First-principles data

| Formula | Space group | Case | Theory | Work function [eV] |
|---|---|---|---|---|
| AlPdTiAs (100) surface | Pmn2₁ | slab thickness = 9.0 Å | PBE | 4.15 |